Calculated properties

## low quartz (O2Si), S incorporated on the O sublattice next to the O self-interstitial (S_O–O_i), defect charge 0, C1 point symmetry
RPBE at r2SCAN's lattice results
length of the defect's O-Si bond: 1.645 Å